bare, unpassivated (110) NiAl, surface Al atom (bonded to 6 Ni and 4 Al, and to F of the adsorbate; 0.1 Å above the adsorbate-free surface's top heavy atom; one of 2 alike) beside reacted XeF2 (split into Xe (with no bond to the surface) and 2 × F (on Al)), coverage 1.08 per nm² by r2SCAN+rVV10 (remark: other products may be lower) -> shortest Al-Ni bond distance 2.48 Å, longest Al–Ni bond 2.67 Å, Al-Al bond length (min) 2.81 Å, maximum bond distance r_max(Al–Al) 3.02 Å, distance from surface Al to the bonded F atom of the adsorbate 1.93 Å